Simulation summary

| compound | space group | case | theory | remark | result |
|---|---|---|---|---|---|
| gas-phase reaction FeCpH(CO)2 → FeCp(CO)2 + H | - | - | CCSD(T)//PBE0-D3(BJ) | not checked against measurements; a large T1 diagnostic | bond dissociation enthalpy (BDE) at 298 K 285.7 kJ mol⁻¹ |
| gas-phase dissociative electron attachment e⁻ + HNEtMe → NEtMe⁻ + H | - | parent molecule: ethylmethylamine | CCSD(T)//ωB97X-D3(BJ) | not checked against measurements | thermochemical reaction threshold ΔE(0 K) 3.33 eV |
| HfSiO4 | I41/amd | vacancy of Hf next to a vacancy of O, in its lowest form at each charge | r²SCAN | not checked against measurements | triple acceptor level (2-/3-) above Ev 3.76 eV; d(ET − EV)/dp, -2/-3 level -4 meV/GPa; pressure coefficient of the energy separation from the (-2/-3) level up to the CBM 29 meV/GPa |
| intrinsic fault in the stacking of the (111) planes of a random zincblende Cd0.75Zn0.25Te alloy | - | before any segregation | r²SCAN | - | expansion normal to the fault plane 0.02 Å |
| Cp adlayer on Si-terminated NiSi2(111) | - | supercell area of 1.54 nm² | optB88-vdW//rev-vdW-DF2 | not checked against measurements; at best metastable in rev-vdW-DF2; a forced packing, past saturation | average formation energy per adsorbate with respect to CH4 and H2 gases, 6.5 adsorbates/nm² 6.47 eV |
| Sc-substituted wurtzite GaN (50% cation-site substitution) | - | (0001) film, +1% biaxial strain, one Ga24Sc24N48 SQS | HSE06 on r2SCAN+rVV10 geometries | this method missed its lab check | calculated band-gap energy (counting any defect levels) 3.66 eV |
| wurtzite GaN | - | As atom occupying a N lattice site, uncharged defects, mean over crystal directions | PBEsol (partly with r2SCAN force constants) + T-matrix and Boltzmann transport | the same calculation in r2SCAN missed its lab check | κ_lat(300 K) at a defect concentration of 1×10¹⁷ cm⁻³ 224 W/(m·K); lattice thermal conductivity (LTC) with 1 × 10^18 defects/cm^3 at T = 300 K 220 W/(m·K); κph (T = 300 K, n_def = 1 × 10¹⁹ cm⁻³) 194 W/(m·K); 300 K lattice thermal conductivity at a defect density of 1E20 cm-3 117 W/(m·K); lattice thermal conductivity at 300 K for a defect concentration of 1 × 10²¹ cm⁻³ 45.8 W/(m·K) |
| gas-phase reaction [Li(NMe2)]2 → 2 Li(NMe2) | - | - | a collision-limit estimate on CCSD(T)//PBE0-D3(BJ) | not checked against measurements | log10 of the upper limit to the high-pressure-limit rate constant (s⁻¹) at 200 °C -7.1; log10 of the upper limit to the high-pressure-limit rate constant (s⁻¹) at 300 °C -2.6; log10 of the upper limit to the high-pressure-limit rate constant (s⁻¹) at 400 °C 0.5 |
| benzotriazole adsorbed on Ru(0001), with a quarter layer of O in hcp hollows (2×2) | - | coverage 0.99 per nm², intact | rev-vdW-DF2 | not checked against measurements | electronic adsorption energy ΔE_ads, exothermic negative -1.73 eV |
| rutile-phase TiO2 with 1 substitutional Si on the Ti sublattice per 8-formula-unit supercell | - | coherently strained (001) film, biaxial ε∥ = +2%, C2 symmetry | DFT-LDA | not checked against measurements | energy of the strained cell relative to the stress-free cell 26.4 meV per formula unit; avg. in-plane stress (tensile +, compressive −) 6.6 GPa |
| amorphous mixed oxide of indium, gallium and zinc in the atomic proportions 5:1:6 | - | Zn atom (bonded to 4 O; 3.21 Å from the defect) at interstitial H (charge +1; as a hydroxyl; nearest metals Zn at 2.2 Å, Zn at 2.3 Å, Zn at 2.4 Å, In at 2.8 Å and In at 2.9 Å) | LAK on r2SCAN geometries | such values missed their lab check; a learned potential made the glass; the sign means little, as η is near 1 | C_Q(⁶⁷Zn) -22.8 MHz |
| gaseous Si(vinyl)Cl3⁻ | - | doublet, anion of: trichloro(vinyl)silane | ωB97X-D3(BJ) | - | q_Hirshfeld(Si) 0.16 e; Hirshfeld (stockholder) charge on the ethenyl ligand -0.25 e; least positive chlorine partial atomic charge (Hirshfeld) -0.35 e; most positive Cl net atomic charge by Hirshfeld partitioning -0.24 e; spin population (Hirshfeld) of the silicon atom 0.55; Hirshfeld spin on the vinyl (C2H3) fragment 0.05 |
| reaction SiClI2(a) → SiClI(a) + I(a) on δ-Ni2Si(100), Ni termination, b < a < c axis convention | - | - | harmonic transition-state theory on rev-vdW-DF2 | this method missed its lab check on barriers; an adsorbate has partly split; the path may not begin at the reactant's pose; no saddle was found on the path | 300 °C reverse rate constant per site at unit coverages, log10(k/s⁻¹) 6.8 |
| non-crystalline InGaZnO4 | - | O atom (bonded to 2 In and 1 Ga; 3.72 Å from the defect) at an O vacancy holding one H (charge +1; as H on metal; the missing O was bonded to 1 In, 1 Ga and 2 Zn; nearest metals Ga at 1.9 Å, In at 2.3 Å, Zn at 2.6 Å, Zn at 3.1 Å and In at 3.6 Å) | r²SCAN | not checked against measurements; a learned potential made the glass; includes a lasting rearrangement of the glass; without the cell's charged background, about 0.2 eV higher per unit of positive charge; with the core hole its sign may differ | initial-state ΔBE(O 1s) vs. the O mean in the defect-free film -0.02 eV; ΔEB(O 1s, initial state) with respect to the same site in the defect-free cell -0.01 eV |
| the gas-phase reaction Ir(Me-amd)(chd) → Ir(Me-amd) + chd | - | Me-amd: N,N'-dimethylacetamidinato, chd: 1,3-cyclohexadiene | CCSD(T)//PBE0-D3(BJ) | not checked against measurements | bond dissociation enthalpy (BDE) at 298 K 417.2 kJ mol⁻¹ |
| gaseous MnH(CO)3⁻ | - | doublet, anion of: tricarbonylhydridomanganese | ωB97X-D3(BJ) | - | zero point energy (ZPE) 0.804 eV; minimum harmonic frequency ω_min 67 1/cm; highest harmonic frequency 2051 1/cm |
| ferroelectric orthorhombic ZrO2 | - | Li interstitial defect, atoms exchanged with reservoirs of the pure elements | HSE | a lower state may be missing; not checked against measurements | formation energy (EF = Eg/2) -0.70 eV; thermodynamically stable charge state at EF = E_VBM + Eg/2 1 e; defect formation energy ΔHD,q (q = +1, EF = EV) -3.47 eV; defect formation energy ΔHD,q (q = 0, EF = EV) 1.52 eV |
| the gas-phase dissociative ionization e⁻ + RuBr2(CO)4 → RuBr2(CO)3⁺ + CO + 2 e⁻ | - | - | PBE0-D3(BJ)//ωB97X-D3(BJ) | not checked against measurements | thermochemical reaction threshold ΔE(0 K) 10.08 eV |
| α-cristobalite SiO2(101) with 4.9 single silanols per nm² | - | reaction BuSH → SBu* + H* (by S-H scission, opening one of the surface's Si-O bonds; BuSH = butanethiol), 1.63 nm² cell, gas at 10 Pa | transition-state theory on rev-vdW-DF2//r2SCAN+rVV10 | this method missed its lab check on sticking probabilities; the product can fall back, so it assumes a further step that takes 1 s; with estimated vibrations | base-10 logarithm of the per-site net rate in s⁻¹ at 150 °C, assuming no competing reactions -27.1; base-10 logarithm of the per-site net rate in s⁻¹ at 250 °C, assuming no competing reactions -24.8; base-10 logarithm of the per-site net rate in s⁻¹ at 350 °C, assuming no competing reactions -23.2; base-10 logarithm of the per-site net rate in s⁻¹ at 450 °C, assuming no competing reactions -22.0 |
| the aqueous oxidation of the In-As bond of In(OH)2(H2O)-AsH2 (a cluster model of InAs) by HO2⁻ | - | 3 further explicit waters, etchant at 1 mol/L, an alternative to the lowest path found, multistep oxidation | r2SCAN-D4/SMD//B3LYP-D4 | this method missed its lab check; the metal has fewer neighbors than in many solids, so may react far more easily than its film; the metal may hold too few waters; ωB97M-V's barriers on metals are below measured ones | largest free energy barrier at 25 °C measured from the reactants or any preceding minimum 69.8 kJ mol⁻¹ |
| SrNiGe | Pnma | r2SCAN cell and atomic positions, with c > a > b | r²SCAN | - | vF (Fermi-surface average) 3.26 ×10⁵ m/s |
| bare W(110) slab | - | reaction [C5H7O2]* + Ta(NMe2)5 → NMe2* + [C5H7O2]Ta(NMe2)4* (Ta(NMe2)5 = pentakis(dimethylamido)tantalum) at a full inhibitor layer of acetylacetone (enol) (bound by Hacac → C5H7O2* + ½ H2; 2.7 per nm²), less one molecule per cell,, surface cell area 1.48 nm² | r2SCAN+rVV10 | not checked against measurements; from a constrained structure, not a true saddle | ΔE‡ relative to the separated reactants 2.22 eV; Ea from the adsorbed state 3.33 eV |
| the gas-phase dissociative ionization e⁻ + SbH2(tBu) → SbH2 + tBu⁺ + 2 e⁻ | - | - | CCSD(T)//ωB97X-D3(BJ) | not checked against measurements | thermochemical reaction threshold ΔE(0 K) 8.89 eV |
| gaseous RuBr(CO)2 | - | name: bromodicarbonylruthenium | PBE0-D3(BJ)//ωB97X-D3(BJ) | not checked against measurements | vertical ionization energy 9.25 eV; IE_ad 8.70 eV; electron affinity (vertical) 2.40 eV; adiabatic electron affinity EA_ad 2.64 eV; negative-ion vertical detachment energy 2.80 eV |